With r2SCAN+rVV10, we obtain for cubic ZnNiTe (space group F-43m, #216) a net spin moment of 0.00 μB per atom.

With r2SCAN+rVV10, we obtain for RbPbIBr2 (space group P4/mbm) a net spin moment of 0.00 μB per atom.

With r²SCAN, we obtain for triclinic B2S3 (space group P1, #1) a net spin moment of 0.00 μB per atom.

With rev-vdW-DF2, we obtain for monoclinic CuAsTe (space group P2_1/m, #11) a net spin moment of 0.00 μB per atom.